Q: What does PET-OMAD-S+D3(BJ) (machine-learned potential) give for InGa4P3Sb2 [R3m] (+1.5% biaxial strain in the (0001) plane)?
A: The strain energy per atom is 4.341 meV/atom and the average in-plane stress (tensile positive) is 1.910 GPa.

Task: estimate the rVV10 result for TeSe3O8 [Ama2, orthorhombic] (ε_[010] = -3%, uniaxial).
Answer: strain energy per atom 1.238 meV/atom and axial stress under uniaxial loading (tensile positive) -0.879 GPa

Task: estimate the PBEsol result for Cd4Hg2STe5 [P3m1, trigonal] (biaxial ε∥ = +2%, (0001) plane).
Answer: strain energy per atom 5.760 meV/atom and average in-plane stress (tensile positive) 1.349 GPa

Task: estimate the BEEF-vdW result for GaAl2As2Sb [Imm2] (+2.4% biaxial strain in the (010) plane).
Answer: strain energy per atom 11.15 meV/atom and average in-plane stress (tensile positive) 2.826 GPa